Calculated properties

Within PET-MAD-S 1.6 (machine-learned potential), Lu₂BaAs₂ (space group I4/mmm, no. 139) is found to have an energy of formation of -1.13 eV per atom.

Within GGA-PBEsol, SrRb₂O₂ (space group P3̄m1, no. 164) is found to have an energy of formation of -1.67 eV per atom.

Within GGA-PBEsol, Al₈NP₇ (space group P4̄m2, no. 115) is found to have an energy of formation of -0.61 eV per atom.

Within HSE06, Ti2Mo2CN (space group Imm2) is found to have an energy of formation of -0.61 eV per atom.